Calculated properties

compound & functional & remark & result \\
\hline
CCHN* on Al/Ni-terminated NiAl(110) & r2SCAN+rVV10//rev-vdW-DF2 & the same calculation in rev-vdW-DF2 missed its lab check & energy of formation from CH4(g), NH3(g) and H2(g) 3.94 eV \\
SiH2F adsorbed on Si-terminated PtSi(011) (axes b < a < c) & rev-vdW-DF2 & this method missed its lab check & energy of formation from HF(g), SiH4(g) and H2(g) -1.97 eV \\
SiHF* on Ni/Si-terminated NiSi(111) & optB88-vdW//rev-vdW-DF2 & the same calculation in rev-vdW-DF2 missed its lab check & energy of formation from HF(g), SiH4(g) and H2(g) -1.92 eV \\
cyclo[CCHCHCHCHCH](ads) on Cu(111) & rev-vdW-DF2 & this method missed its lab check & E_form using CH4 gas and H2 gas as references 6.91 eV \\